bare AlN(10-10), recoil ejection of N from the surface, kick 50° from the outward normal at a random open azimuth to the N atom, which has 3 N-Al bonds to the surface and is outermost, 0.93 nm² cell at 0 K
functional: r2SCAN molecular dynamics
remark: not checked against measurements
outward kinetic energy left to the N once it has escaped (estimated after a recoil of 10.58 eV): 0.16 eV
outward kinetic energy left to the N once it has escaped (estimated after a recoil of 10.98 eV): 0.48 eV
outward kinetic energy left to the N once it has escaped (estimated after a recoil of 12.01 eV): 1.24 eV
outward kinetic energy left to the N once it has escaped (estimated after a recoil of 20.02 eV): 5.71 eV

(110)-oriented germanium with hydrogen surface termination outside the reaction site, band of the antisymmetric deformation of SiH3 bonded to Si (2 modes per cell) at the reacting site after the step Si2H6(g) → Si2H5* + H* (at two bonded surface atoms (bare Ge and bare Ge)), cell covering 1.4 square nanometres
functional: r2SCAN+rVV10
remark: not checked against measurements; this method's intensities are noisy on Si and Ge, and weak ones by twofold or more; the product may have lower forms
infrared intensity (per cell, field normal to the surface): 49 km/mol

atomic Br adsorbed on fluorinated monoclinic HfO2(-111), with 18.3 F per nm², areal density of adsorbates: 0.76 nm⁻²
functional: r2SCAN+rVV10
remark: the surface is metastable, as it has a lower form; a bond of the surface opens
net Bader charge on the adsorbate: 0.04 e
vacuum level shift on adsorption: -0.06 eV
magnitude of the adsorbate's Hirshfeld spin moment: 0.88 μB

monoclinic zirconia [P2₁/c], Ru(Zr), ground-state structure at each charge state q
functional: DD-r2SCAN
remark: the supercell may bias an open shell's anisotropy; not checked against measurements
slope of the formation energy with tensile biaxial strain in the (001) plane (charge 0): 118 meV/%
slope of the formation energy with tensile strain under uniaxial stress along [100] (charge 0): 11 meV/%

adsorbed AlClF on Al/Ir-terminated IrAl(110)
functional: rev-vdW-DF2
shortest bond from adsorbate Al to surface Ir: 2.53 Å
shortest bond from adsorbate Al to surface Al: 2.71 Å
shortest bond from adsorbate F to surface Al: 1.92 Å
Al-Cl bond length within the adsorbate: 2.10 Å
Al-F bond length within the adsorbate: 1.81 Å

Br-terminated Si(100)-(2×1) (one Br per dimer atom), one impact of a neutral 25 eV Ar atom, incident along the normal, on a line that passes 0.93 Å from Br 2.1 Å above the top and 0.70 Å from Si at the top, slab at 0 K, depths below the host's highest atom, negative above it
functional: r2SCAN molecular dynamics
remark: one trajectory, not a mean
kinetic energy of the slab (at 1.2 fs): 0.00 eV
kinetic energy of the slab (at 7.1 fs): 0.00 eV
kinetic energy of the slab (at 13 fs): 0.00 eV
kinetic energy of the slab (at 19.2 fs): 0.14 eV
kinetic energy of the slab (at 26.8 fs): 3.15 eV
kinetic energy of the slab (at 28.6 fs): 4.93 eV

vanadium on Zr's site in free-standing monolayer 1T-ZrS2
functional: r2SCAN+rVV10
remark: a lower bound, as the guest's own compounds aren't counted; not checked against measurements
formation energy when neutral (Zr-rich, with V from bcc V): 2.99 eV
formation energy when neutral (S-rich, with V from bcc V): -2.20 eV

S substituting for Al at the Σ3 (111)[1-10] symmetric tilt grain boundary in CsCl-type RuAl, 6.49 solute atoms per nm²
functional: r²SCAN
shortest S-Ru distance: 2.32 Å
Bader charge of the S solute: -0.52 e
expansion normal to the boundary, relative to the clean one: 0.06 Å

aqueous reaction with reactants H₂O and GeH(OH)₃ and products H₂ and Ge(OH)₄, undissociated solutes at 1 mol L⁻¹ in pure water, no explicit solvent molecules
functional: ωB97M-V/SMD//B3LYP-D4
remark: checked against only a few measurements
Gibbs energy of reaction at 25 °C: -14.8 kJ/mol
electronic energy of reaction: -2.6 kJ/mol

bare Ru(0001) slab, reaction C5H14NSi* + H2O → SiMe3(NMe2) + OH* at a full inhibitor layer of (dimethylamino)trimethylsilane (bound by SiMe3(NMe2) → SiC5H14N* + ½ H2; 1.9 per nm²), 1.57 nm² supercell, gas pressure 10 Pa
functional: transition-state theory on r2SCAN+rVV10
remark: this method missed its lab check on layers' densities and losses
log10 of the rate constant of desorption of the gaseous product in s⁻¹ (250 °C): 8.0
log10 of the reaction probability per collision (250 °C): -6.5

an isolated pair of neutral Cl and Nb atoms, lowest electronic state found, relative to the separate atoms
functional: scalar-relativistic r2SCAN
remark: not checked against measurements
interaction energy (2 Å apart): -3.610 eV

amorphous indium gallium zinc oxide with an atomic ratio of In:Ga:Zn = 1:3:2, In atom (with a share of the trapped electrons; neighbours O at 2.14, 2.20 and 2.23 Å; nearest metal Ga at 2.60 Å; 2.33 Å from the defect) at an O vacancy holding one H (charge -1; as H on metal; the missing O was bonded to 1 In, 1 Ga and 1 Zn; nearest metals Zn at 1.8 Å, In at 2.3 Å, Ga at 2.8 Å, Zn at 3.2 Å and Ga at 3.5 Å)
functional: HSE06 on r2SCAN geometries
remark: such values missed their lab check, which had only other elements; a learned potential made the glass; metals trap two of the electrons, and in HSE06 such forms are almost never as stable as charge +1; includes a lasting rearrangement of the glass
quadrupole coupling C_Q of ¹¹⁵In: -499 MHz
field-gradient asymmetry η: 0.04